Compound, Symmetry, System, Theory, Result
Sc3In, P6_3/mmc, using the Ti3In cell parameters, HSE12s, min. optical phonon freq. at Γ (imag. as negative) 28.45 cm⁻¹
ZrIn3, I4/mmm, "biaxial ε∥ = +2.4%, (001) plane", DFT-PBEsol, min. optical phonon freq. at Γ (imag. as negative) 76.35 cm⁻¹
ilmenite-type NaNbO3, R-3, +2% biaxial strain in the (0001) plane, DFT-PBEsol, "min. optical phonon freq. at Γ (imag. as negative) 154.7 cm⁻¹; orientationally averaged electronic relative permittivity εr,∞ 4.016; static refractive index n(0) averaged over directions 2.004; ne − no -0.430"
VTiSiC3, P3m1, at 3 GPa, DFT-HSE06, min. optical phonon freq. at Γ (imag. as negative) 110.1 cm⁻¹
Hf2SnPtSe8, P2/m, -, rVV10, min. optical phonon freq. at Γ (imag. as negative) -58.78 cm⁻¹
Pd6AgAu3In2, Cm, -, DFT-PBEsol, min. optical phonon freq. at Γ (imag. as negative) 60.77 cm⁻¹
TiNiSi, C2/m, -, SevenNet-0 (machine-learned potential), min. optical phonon freq. at Γ (imag. as negative) 89.05 cm⁻¹
In5N4As, Imm2, -, DFT-PBEsol, min. optical phonon freq. at Γ (imag. as negative) 55.07 cm⁻¹
TaPt5, Cmmm, P = 2 GPa, DFT-PBEsol, min. optical phonon freq. at Γ (imag. as negative) 98.13 cm⁻¹
YGe3, Cmcm, "+2% uniaxial deformation along [010], cell otherwise fixed", DFT-r2SCAN, min. optical phonon freq. at Γ (imag. as negative) 57.80 cm⁻¹
HfSSe, P3m1, -, PET-OMat-S+D3(BJ) (machine-learned potential), min. optical phonon freq. at Γ (imag. as negative) 22.80 cm⁻¹
AgGaSTe, Cc, -, DFT-PBEsol, min. optical phonon freq. at Γ (imag. as negative) 31.92 cm⁻¹
In2Al3GaAs4P2, Cm, P = 2 GPa, DFT-HSE06, min. optical phonon freq. at Γ (imag. as negative) 40.82 cm⁻¹
VNi5, F-43m, using the ZrNi5 cell parameters, DFT-r2SCAN, min. optical phonon freq. at Γ (imag. as negative) 58.57 cm⁻¹
HfZrTiS6, Cm, under uniaxial strain of -2.4% in the [010] direction, PET-OMAD-S+D3(BJ) (machine-learned potential), min. optical phonon freq. at Γ (imag. as negative) 62.42 cm⁻¹
SrCaI2Br2, P-1, -, DFT-r2SCAN, "min. optical phonon freq. at Γ (imag. as negative) 35.20 cm⁻¹; orientationally averaged electronic relative permittivity εr,∞ 3.461; static refractive index n(0) averaged over directions 1.860"